Simulation summary

[PET-OMat-S (machine-learned potential)] FePd2Ni (I4/mmm): atomic volume = 13.5 Å3/atom
[PET-OMAD-S (machine-learned potential)] InPbSb (P6_3mc): atomic volume = 30.6 Å3/atom